the gas-phase dissociative ionization e⁻ + Nb(SiMe3)F4 → Nb(SiMe3)F3 + F⁺ + 2 e⁻
functional: B2GP-PLYP-D3(BJ)//ωB97X-D3(BJ)
remark: not checked against measurements
thermodynamic threshold energy at 0 K: 22.76 eV

polar orthorhombic (Pca21) HfO2 with Al on 6.25% of the cation sites and Nb on 6.25% of the cation sites, (001) film at 0% biaxial strain, one quasi-random Hf28Al2Nb2O64 cell, uniform polarization reversal with oxygen crossing the cation planes, through Pbcm
functional: r2SCAN+rVV10
V‡ per cation site: 32.01 Å3
calculated band-gap energy (at the transition state): 3.63 eV

rutile TiO2 with 1 Ti replaced by La and 1 by V in a supercell of 16 formula units, lowest arrangement found, stress-free, space group P1, the ideal rutile cell's axes a ≤ b
functional: DFT (LDA)
remark: not checked against measurements; the rutile cell is partly reconstructed; the rutile cell can't hold a distortion that may lower it
a: 4.586 Å
unit-cell dimension b: 4.588 Å
lattice parameter c: 2.974 Å
formula unit volume Vfu: 31.28 Å3
maximum deviation of the cell angles from 90°: 0.9 °

α-cristobalite SiO2 (101) with a trimethylsiloxy grafting density of 2.4 nm⁻² and a surface OH density of 2.4 nm⁻², C atom (in a molecule with no bond to the surface; bonded to N and 2 C; C-N 1.37 Å, C-C 1.40 to 1.41 Å) of intact adsorbed benzotriazole, coverage 0.61 per nm²
functional: r2SCAN+rVV10
remark: one of several forms of this termination
vertical offset Δz from the highest non-H atom of the pre-adsorption surface: 0.7 Å

cleavage of the ring Si-Si bond SiH2-SiH2 of SiH2(SiH2)5 by aqueous F⁻ (amorphous silicon cluster model), 3 further explicit waters, etchant at 1 mol/L, associative path
functional: ωB97M-V/SMD//B3LYP-D4
remark: this method missed its lab check
overall free-energy barrier ΔG‡ (25 °C, largest climb from the reactants or any earlier minimum): 92.4 kJ mol⁻¹
log10 of the per-bond transition state theory rate in s⁻¹ at 25 °C in 1 M etchant: -3.4
log10 of the bimolecular Eyring rate constant per bond (L mol⁻¹ s⁻¹, 25 °C, dilute limit): -3.4

an extra Fe atom in amorphous Al2O3, charge -1, Fermi level at mid-gap, mean over cells' lowest sites
functional: PBEsol on r2SCAN geometries
remark: not checked against measurements; a learned potential made the glass
solution energy with bulk iron as the reference state: 5.09 eV
solution energy relative to an isolated Fe atom: -0.57 eV

Sc(Me-amd)3 adsorbed on Al/Sc-terminated Al3Sc(111) precovered with 2.0 Me-amd per nm², 2.03 nm² cell, Me-amd: N,N'-dimethylacetamidinate
functional: rev-vdW-DF2
remark: this method missed its lab check on clean surfaces
adsorption energy (negative values indicate binding): -0.78 eV

pristine surface of amorphous Al2O3, Ga atom (bonded to 2 C, and to O of the surface) of intact adsorbed GaMe3, coverage 0.90 per nm²
functional: HSE06 ΔSCF on r2SCAN+rVV10 geometries
remark: not checked against measurements; one small patch, and a learned potential made the glass; partly dissociated, with a bond stretched by over 18%; at best metastable, as a reacted form is lower
Ga 2p3/2 binding energy minus that of Ga bonded to 3 C in gaseous trimethylgallium: 0.18 eV